At the DD-PBE0 on HSE06 geometries level, Y_Hf in ordered Hf₀.₅Zr₀.₅O₂ (#7) (polar orthorhombic phase, Hf and Zr in alternate (001) planes, charge +1, spin 1, about C1 symmetry) (remark: a lower, rearranged state exists; the defect's images may have set the spin's place) shows a net spin on all the Hf atoms of -0.04 electrons, a net spin on all the O atoms of 2.07 electrons, a net spin on all the Y atoms of 0.00 electrons and a net spin on all the Zr atoms of -0.04 electrons.
At the DD-PBE0 on HSE06 geometries level, Os on Hf's site in monoclinic HfO2 (P21/c) (charge +2, spin 1, about C1 symmetry) shows a net spin on all the Hf atoms of 0.02 electrons, a net spin on all the O atoms of 0.64 electrons and a net spin on all the Os atoms of 1.34 electrons.
According to HSE06, a nearest-neighbor Ti_Hf–Vac_Si pair in zircon-type hafnium silicate (charge -1, spin 1/2, about C2v symmetry) has a net spin on all the Hf atoms of -0.02 electrons, a net spin on all the O atoms of 1.02 electrons, a net spin on all the Si atoms of 0.00 electrons and a net spin on all the Ti atoms of 0.00 electrons.